DFT results

Formula; Symmetry; Case; Theory; Remark; Result
single Sb adatom on a freestanding 1T-PtS2 monolayer; -; -; DFT-HSE06; such sites, shapes and spins missed their lab check; "nearest-neighbor distance of the Sb atom (to S) in the -1 charge state 2.33 Å; Bader charge on Sb (q = -1) 0.96 e"
zinc-blende ZnS; No. 216; S-site Sb (SbS); DD-RSH-CAM; -; "closest antimony–sulfur distance, charge state +3 2.55 Å; Δr(Sb) from the lattice site, q = +3 1.21 Å; closest antimony–zinc distance, charge state +1 2.57 Å; Δr(Sb) from the lattice site, q = +1 0.04 Å; closest antimony–zinc distance, charge state 0 2.50 Å; Δr(Sb) from the lattice site, q = 0 0.05 Å"
zinc-blende cadmium sulfide; No. 216; Cd-site Sb (SbCd); DFT-HSE06; -; "closest antimony–sulfur distance, charge state +3 2.38 Å; Δr(Sb) from the lattice site, q = +3 0.01 Å; closest antimony–sulfur distance, charge state +2 2.50 Å; Δr(Sb) from the lattice site, q = +2 0.04 Å; closest antimony–sulfur distance, charge state +1 2.55 Å; Δr(Sb) from the lattice site, q = +1 0.17 Å"
2H-tungsten disulfide; -; W-site Sb (SbW); DFT-HSE06; -; "closest antimony–sulfur distance, charge state 0 2.47 Å; Δr(Sb) from the lattice site, q = 0 0.14 Å; closest antimony–sulfur distance, charge state -1 2.48 Å; Δr(Sb) from the lattice site, q = -1 0.11 Å; closest antimony–sulfur distance, charge state -2 2.54 Å; Δr(Sb) from the lattice site, q = -2 0.04 Å"